Simulation summary

We ran r²SCAN on Sc3Al2N5 (R-3m) and found that its average volume per atom is 10 Å^3/atom.
When CuRh₂Si₂ (P4/mbm, no. 127) is calculated with GGA-PBEsol, the average volume per atom is 13 Å^3/atom.
We ran PET-OMAD-S (machine-learned potential) on Cd2GeSiAs3P (P1) and found that its transverse wave speed cT in a polycrystalline solid is 2.451 km/s and its Debye temperature from elastic constants is 284.1 K.
When CsNdS2 (P63/mmc) (at 2 GPa) is calculated with r²SCAN, the largest single-site spin moment (m_max) is 3.002 μ_B.